First-principles data

r²SCAN gives the (1 0 1) surface plane of RhPrSi2 (Cmcm, #63) a γ_surf of 1.40 J m⁻².